Rh (Fm-3m), cleavage through a sheet of Pt on Rh sites in the (111) plane, 4.0 Pt per nm² or 1 per 4 primitive cells of the plane, neutral cell, cut between atomic planes 2.19 Å apart by PBEsol on rescaled r²SCAN geometries (remark: the same calculation in r2SCAN missed its lab check; may be of another magnetic state) -> change in the relaxed work of separation per Pt atom (its segregation energy from the crystal to the new surface, negative if it embrittles) -0.37 eV, relative change in the relaxed work of separation (from the pure crystal's) -4.9 %